[r2SCAN+rVV10] W₂CrSe₄Te₂ in P3m1, +0.75% (0001) biaxial strain: calculated electronic band gap = 0.7 eV
[MS0] TiSnO₄ in I4̄m2: calculated electronic band gap = 2.9 eV
[PBEsol] Ta6Ni7 in R-3m: calculated electronic band gap = 0.0 eV
[RS-DDH] Fr2TiH6 in P-3m1, on the lattice of Fr2HfH6: calculated electronic band gap = 3.8 eV
[r2SCAN+rVV10] TiMn₂Se₆ in P3̄m1, at 4 gigapascals: calculated electronic band gap = 0.0 eV
[HSE06] Y2LuZn6Al6 in Fmmm: calculated electronic band gap = 0.0 eV
[LDA] TiNb₂Ru₄Al in R3̄m: calculated electronic band gap = 0.0 eV
[HISS] SrCa₄Ag₅ in P4/mmm, +1% (001) biaxial strain: calculated electronic band gap = 0.0 eV
[PBEsol] Ba₂ScBiNb₂O₉ in Cmmm: calculated electronic band gap = 0.0 eV
[HSE06] SrO₂ in Pnma, -0.8% (001) biaxial strain: calculated electronic band gap = 4.3 eV
[HSE06] Ni₃Sb₄ in C2/m, at 7.5 gigapascals: calculated electronic band gap = 0.0 eV
[HSE06] YFeC2 in P4/nmm: calculated electronic band gap = 0.0 eV